| Compound | Space group | Theory | Result |
|---|---|---|---|
| Ba2Ta2O7 | Cmcm | HSE06 | calculated smallest direct band-gap energy Eg,dir 4.50 eV; ρ_calc 7.61 g cm⁻³; E_hull (compound itself excluded from the hull) 5 meV/atom |
| CdAl2SiAs4 | I-4 | r2SCAN+rVV10 | ρ_calc 4.42 g cm⁻³; E_hull (compound itself excluded from the hull) 35 meV/atom; atomisation energy per atom 3.60 eV/atom |
| Ni2SnAs | Pbcm | r2SCAN+rVV10 | ρ_calc 8.49 g cm⁻³; E_hull (compound itself excluded from the hull) 12 meV/atom; atomisation energy per atom 4.39 eV/atom; density of states at the Fermi level 0.54 per eV per atom |
| Na4CuSc2In3ZrS12 | C2/m | r2SCAN | r2SCAN high-frequency relative permittivity 6.67 |
| Tl3PbAl7O13 | R3c | r2SCAN | ρ_calc 5.29 g cm⁻³; E_hull (compound itself excluded from the hull) 64 meV/atom; atomisation energy per atom 5.55 eV/atom |
| MnCr2O6 | P42/mnm | r2SCAN | net spin moment 0.8 Bohr magnetons per atom |
| NbNiSi | Pnma | r2SCAN | net spin moment 0.0 Bohr magnetons per atom |
| Ca2Pd3O8 | C2/m | r2SCAN | volume 13 A^3/atom |